Simulation summary

Zr4GaGeC2 in P-6m2, #187
functional: DFT-r2SCAN
ΔH_f: -0.87 eV atom⁻¹

Ba2SnBi2 in Immm, #71
functional: r2SCAN+rVV10
ΔH_f: -0.87 eV atom⁻¹

Sr2NiPd4Sn3 in P-4m2, #115
functional: DFT-r2SCAN
ΔH_f: -0.58 eV atom⁻¹

Au4In3Ge in Pmm2, #25
functional: DFT-r2SCAN
ΔH_f: -0.15 eV atom⁻¹

CaLaPd2P2 in P-3m1, #164
functional: DFT-r2SCAN
ΔH_f: -1.30 eV atom⁻¹

HgCr2O7 in P32, #145
functional: r2SCAN+rVV10
ΔH_f: -1.48 eV atom⁻¹

Na2Ru3O8 in C2/m
functional: DFT-r2SCAN
ΔH_f: -1.30 eV atom⁻¹

TiCuZn in P4/nmm, #129
functional: DFT-r2SCAN
ΔH_f: -0.13 eV atom⁻¹

AgSn2GeTe4 in P2/m, #10
functional: r2SCAN+rVV10
ΔH_f: -0.17 eV atom⁻¹

RaMnSbF in P4/nmm, #129
functional: r2SCAN+rVV10
ΔH_f: -2.03 eV atom⁻¹

PaPu4S5 in P-1, #2
functional: DFT-r2SCAN
ΔH_f: -2.10 eV atom⁻¹

NiPt9Al2 in P4/mmm, #123
functional: DFT-r2SCAN
ΔH_f: -0.49 eV atom⁻¹

La6CoI10 in P-1, #2
functional: r2SCAN+rVV10
ΔH_f: -1.47 eV atom⁻¹

LaCe3Sm2N6 in C2/m
functional: DFT-r2SCAN
ΔH_f: -1.69 eV atom⁻¹

Y3Ir2Ag in P4/mmm, #123
functional: DFT-r2SCAN
ΔH_f: -0.72 eV atom⁻¹

Ba2NCl in R3m
functional: r2SCAN+rVV10
ΔH_f: -1.66 eV atom⁻¹